| compound | space group | system | theory | remark | work function [eV] |
|---|---|---|---|---|---|
| MoSiV | - | (10-10) film, about 12 Å thick, orientation given in the ordered crystal's axes, with hafnium in place of the outermost vanadium | HSE06 | - | 4.6 |
| Heusler Pd2ScSn | - | (110) surface, d_slab = 4.6 Å | r2SCAN+SOC | - | 3.8 |
| RbNa2Bi | Fm-3m | (110) surface, 8.5 Å film | PBEsol | - | 3.2 |
| CoCu2Al8 | C2/m | (001) surface, 5.0 Å film | r2SCAN | - | 4.1 |
| P4SY5 | - | (100) film, ≈9-Å-thick layer, film plane {310} in the underlying cubic frame, outermost Y exchanged for Sc | r2SCAN | - | 3.7 |
| Mo4TaW5 | P4/mmm | (110) surface, d_slab = 4.5 Å | BEEF-vdW | - | 4.7 |
| Ir6CoGa5 | Immm | (001) surface, 6.4 Å film | LDA | doubtful | 5.3 |
| Au2BaSi | I41/amd | (110) surface, d_slab = 5.6 Å | HSE06 | - | 3.7 |